Simulation summary

With DFT-PBEsol, we obtain for zincblende zinc sulfide (+0.75% isotropic strain within the (110) plane) a minimum optical phonon frequency ω_min at the Γ point (imaginary modes negative) of 274.1 cm-1, an orientationally averaged electronic relative permittivity εr,∞ of 6.070 and a long-wavelength index of refraction (isotropic average) of 2.464. In the lab, unstrained ZnS (cubic, F-43m) shows an electronic permittivity of 5.1 (298 K) and a refractive index of 2.3 (at 1060 nm, 298 K).
Calculations on Ta2NbN3 (P3) (-2.4% uniaxial strain along [11-20], other dimensions held) with SevenNet-0 (machine-learned potential) yield a strain energy per atom of 7.393 meV atom⁻¹ and a uniaxial stress σ (positive in tension) of -8.608 GPa.